Task: estimate the r2SCAN result for SrMnAgP (space group P4/nmm, No. 129).
Answer: V/N 22.1 Å³ per atom

Q: What does r2SCAN give for SrPd$_3$Ga$_5$ (space group Cmcm, No. 63)?
A: The V/N is 18.9 Å³ per atom.

Q: What does r2SCAN give for NbCr2Pt8 (space group Immm)?
A: The V/N is 15.8 Å³ per atom.

Task: estimate the r2SCAN result for Ba4Sr15Mg (space group P4/mmm).
Answer: V/N 56.4 Å³ per atom

Q: What does r2SCAN give for Ca4IrSn8 (space group Pmm2)?
A: The V/N is 26.8 Å³ per atom.

Q: What does r2SCAN+rVV10 give for TiSeO3F2 (space group P21/c)?
A: The V/N is 13.7 Å³ per atom.

Task: estimate the r2SCAN result for Sc$_3$Ru$_2$Rh (space group P4/mmm, No. 123).
Answer: V/N 16.3 Å³ per atom

Q: What does r2SCAN+rVV10 give for K$_2$NaBAs$_2$ (space group C2/m, No. 12)?
A: The V/N is 28.5 Å³ per atom.